First-principles data

Nb2 Si2 Ti1 [P4/mbm] was studied in HSE06, where its density of states within about 0.2 eV of the Fermi level equals 0.183 states/eV per atom. Hf1 Pt1 Sn1 Te6 [P3m1] (at 1.5 GPa) was studied in TM, where its density of states within about 0.2 eV of the Fermi level equals 0.341 states/eV per atom. P1 Sc1 [P-6m2] (+3% strain along the [11-20] axis, no transverse cell relaxation) was studied in PBEsol, where its density of states within about 0.2 eV of the Fermi level equals 0.203 states/eV per atom, its mean Fermi velocity equals 3.985 10⁵ m/s, its energy relative to the unstrained cell equals 7.769 meV/atom and its uniaxial stress, positive in tension equals 4.380 GPa. Br6 Ga1 W1 [F-43m] was studied in r2SCAN, where its density of states within about 0.2 eV of the Fermi level equals 0.962 states/eV per atom.